Calculated properties

crystal; symmetry; method; formation energy [eV per atom]
W3Ge2; I4/mmm; r2SCAN meta-GGA; 0.09